Computed values

formula  system  method  a_iso(¹¹B) [MHz]  ¹¹B anisotropic hyperfine constant b (A∥ = a + 2b) [MHz]  C_Q(¹¹B) [MHz]  atomic spin population (Voronoi partitioning) [electrons]
zinc-blende BN  vanadium atom occupying a B lattice site, charge +1, spin 1/2, about D2d symmetry, nucleus: B with 4 N at 1.55 to 1.56 Å, 5.13 Å from the atom with the most spin, mean of 8 alike  DD-PBE0 on HSE06 geometries  0.34  0.17  -0.08  0.000